Calculated properties

- SiMeCl3 adsorbed on amorphous Al2O3 with 7.2 OH per nm², molecular adsorbate, areal density 0.90 nm⁻²: r2SCAN+rVV10 (remark: not checked against measurements; one small patch, and a learned potential made the glass; the surface is metastable, as it has a lower form; at best metastable, as a reacted form is lower in r2SCAN+rVV10; a bond of the surface opens) binding energy to the surface (negative if bound) -0.84 eV
- hexafluorobutadiene adsorbed on Si(100)-(2×1), with one Cl on each dimer atom, molecular adsorbate, areal density 0.85 nm⁻²: rev-vdW-DF2//r2SCAN+rVV10 (remark: not checked against measurements) binding energy to the surface (negative if bound) -0.27 eV